Simulation summary

PET-MAD-S 1.6 (machine-learned potential) run on elpasolite Cs2NaBiF6, using the Cs2NaYF6 cell parameters (remark: without LO-TO splitting) finished: ω_max(Γ) = 460 cm^-1